Calculated properties

We ran MACE-MPA-0 (machine-learned potential) on HfCrAl4 (Pmma) and found that its Voigt–Reuss–Hill shear modulus is 50.93 GPa, its Young's modulus (Voigt–Reuss–Hill average) is 131.2 GPa, its isotropic Poisson ratio (VRH) is 0.288, its polycrystalline longitudinal sound velocity is 5.469 km s⁻¹, its polycrystalline transverse sound velocity is 2.986 km s⁻¹ and its Debye temperature derived from elastic moduli is 390.2 K.